First-principles data

Compound & Space group & Functional & Remark & Result \\
\hline
Al$_{6}$TaV$_{3}$O$_{16}$ & P$\bar{1}$ & DFT-HSE06 & - & maximum on-site magnetic moment 1.52 μ_B; volume magnetization μ$_{0M}$ 0.00 T; energy change from FM to the most stable non-FM ordering -2 meV per magnetic atom \\
Cu(OH)Br & P2$_{1}$/c & r2SCAN+rVV10 & - & maximum on-site magnetic moment 0.62 μ_B; volume magnetization μ$_{0M}$ 0.00 T; energy change from FM to the most stable non-FM ordering -4 meV per magnetic atom \\
AgMnSbO$_{4}$F$_{2}$ & P$\bar{1}$ & r2SCAN+U+rVV10 & - & maximum on-site magnetic moment 2.57 μ_B; volume magnetization μ$_{0M}$ 0.00 T; energy change from FM to the most stable non-FM ordering -47 meV per magnetic atom \\
MoRu$_{2}$Cu & Cmcm & DFT-r2SCAN & the magnetic order is undecided & maximum on-site magnetic moment 0.31 μ_B; volume magnetization μ$_{0M}$ 0.12 T; absolute DOS spin polarization at E$_{F}$ 2 %; energy change from FM to the most stable non-FM ordering 2.9 meV per magnetic atom \\
PtGaO$_{4}$ & I4$_{1}$md & DFT-r2SCAN & - & maximum on-site magnetic moment 0.30 μ_B; volume magnetization μ$_{0M}$ 0.19 T; absolute DOS spin polarization at E$_{F}$ 93 %; energy change from FM to the most stable non-FM ordering 18 meV per magnetic atom \\
AgMgF4 & Cc & DFT-r2SCAN & - & maximum on-site magnetic moment 0.56 μ_B; volume magnetization μ$_{0M}$ 0.00 T; energy change from FM to the most stable non-FM ordering -16.1 meV per magnetic atom \\
ZnVO$_{2}$ & R$\bar{3}$m & DFT-r2SCAN & - & maximum on-site magnetic moment 2.13 μ_B; volume magnetization μ$_{0M}$ 0.00 T; energy change from FM to the most stable non-FM ordering -279 meV per magnetic atom \\
Lu$_{3}$Cu$_{8}$O$_{16}$ & P$\bar{4}$ & r2SCAN+U & - & maximum on-site magnetic moment 0.24 μ_B; volume magnetization μ$_{0M}$ 0.00 T; energy change from FM to the most stable non-FM ordering -3 meV per magnetic atom \\
V$_{3}$WTe$_{7}$Se & R3m & r2SCAN+rVV10 & the magnetic order is undecided & maximum on-site magnetic moment 1.20 μ_B; volume magnetization μ$_{0M}$ 0.04 T; absolute DOS spin polarization at E$_{F}$ 66 %; energy change from FM to the most stable non-FM ordering 0.0 meV per magnetic atom \\
GdLuY$_{2}$RuBr$_{5}$ & P1 & DFT-r2SCAN & the magnetic order is undecided & maximum on-site magnetic moment 7.02 μ_B; volume magnetization μ$_{0M}$ 0.30 T; absolute DOS spin polarization at E$_{F}$ 31 % \\
Ti$_{4}$MnCo$_{3}$ & Im$\bar{3}$m & DFT-r2SCAN & - & maximum on-site magnetic moment 1.27 μ_B; volume magnetization μ$_{0M}$ 0.22 T; absolute DOS spin polarization at E$_{F}$ 62 %; energy change from FM to the most stable non-FM ordering 40 meV per magnetic atom \\
MnFeF$_{5}$ & Immm & r2SCAN+U & - & maximum on-site magnetic moment 4.12 μ_B; volume magnetization μ$_{0M}$ 0.00 T; energy change from FM to the most stable non-FM ordering -91 meV per magnetic atom \\
YCr & P4/nmm & DFT-r2SCAN & - & maximum on-site magnetic moment 3.59 μ_B; volume magnetization μ$_{0M}$ 0.12 T; absolute DOS spin polarization at E$_{F}$ 31 % \\
NiIn$_{2}$GeO$_{6}$ & P1 & r2SCAN+U & - & maximum on-site magnetic moment 1.71 μ_B; volume magnetization μ$_{0M}$ 0.00 T; energy change from FM to the most stable non-FM ordering -3 meV per magnetic atom \\
Mn2Al9 & Amm2 & DFT-r2SCAN & - & maximum on-site magnetic moment 2.58 μ_B; volume magnetization μ$_{0M}$ 0.00 T; absolute DOS spin polarization at E$_{F}$ 0.00 % \\
Fe$_{3}$Ru$_{4}$Ga & Im$\bar{3}$m & DFT-r2SCAN & - & maximum on-site magnetic moment 3.12 μ_B; volume magnetization μ$_{0M}$ 0.00 T; absolute DOS spin polarization at E$_{F}$ 0.00 %; energy change from FM to the most stable non-FM ordering -57 meV per magnetic atom \\
CoSnF$_{4}$ & P2$_{1}$/c & r2SCAN+U+rVV10 & the magnetic order is undecided & maximum on-site magnetic moment 2.62 μ_B; volume magnetization μ$_{0M}$ 0.00 T; energy change from FM to the most stable non-FM ordering 0.0 meV per magnetic atom \\
LaMn$_{2}$SnBi$_{5}$ & P4/mmm & r2SCAN+rVV10 & - & maximum on-site magnetic moment 3.79 μ_B; volume magnetization μ$_{0M}$ 0.00 T; absolute DOS spin polarization at E$_{F}$ 0.00 %; energy change from FM to the most stable non-FM ordering -211 meV per magnetic atom \\
LaHfO & P2$_{1}$/m & DFT-r2SCAN & - & maximum on-site magnetic moment 0.47 μ_B; volume magnetization μ$_{0M}$ 0.00 T; absolute DOS spin polarization at E$_{F}$ 0.00 %; energy change from FM to the most stable non-FM ordering -20 meV per magnetic atom \\
Cu$_{2}$GaO$_{4}$ & Imma & r2SCAN+U+rVV10 & - & maximum on-site magnetic moment 0.99 μ_B; volume magnetization μ$_{0M}$ 0.00 T; energy change from FM to the most stable non-FM ordering -1 meV per magnetic atom \\
Cu$_{3}$RuO$_{5}$ & P$\bar{1}$ & DFT-r2SCAN & the magnetic order is undecided & maximum on-site magnetic moment 1.15 μ_B; volume magnetization μ$_{0M}$ 0.00 T; absolute DOS spin polarization at E$_{F}$ 0.00 %; energy change from FM to the most stable non-FM ordering -37 meV per magnetic atom \\
Ti3CrC & P21/m & DFT-r2SCAN & - & maximum on-site magnetic moment 2.63 μ_B; volume magnetization μ$_{0M}$ 0.00 T; absolute DOS spin polarization at E$_{F}$ 0.00 % \\
Ni$_{2}$Pt$_{3}$ & Cmmm & DFT-r2SCAN & - & maximum on-site magnetic moment 1.02 μ_B; volume magnetization μ$_{0M}$ 0.48 T; absolute DOS spin polarization at E$_{F}$ 60 %; energy change from FM to the most stable non-FM ordering 10 meV per magnetic atom \\
Sr$_{2}$MgMn$_{2}$P$_{2}$O$_{2}$ & I$\bar{4}$m2 & DFT-r2SCAN & - & maximum on-site magnetic moment 3.97 μ_B; volume magnetization μ$_{0M}$ 0.00 T; absolute DOS spin polarization at E$_{F}$ 100 %; energy change from FM to the most stable non-FM ordering -57 meV per magnetic atom \\